an extra N atom in amorphous Ti35Al15N50, mean over cells, at the highest saddle of the easiest endless path by DFT (r2SCAN) (remark: a learned potential made the glass) → first-neighbour distance of N 1.85 angstrom, coordination number of N 3.7
excess nitrogen atom in a-Ta₇₅Si₂₅, mean of the values at each cell's most stable position by DFT (r2SCAN) (remark: a most stable site has a host atom moved to another place, and a lower one may have been missed; a learned potential made the glass) → first-neighbour distance of N 2.11 angstrom, coordination number of N 6